First-principles data

formula  space group  method  G [GPa]  modulus of elasticity [GPa]
manganese iron oxide MnFe$_{3}$O$_{5}$  Cmcm, No. 63  r²SCAN+U  64  172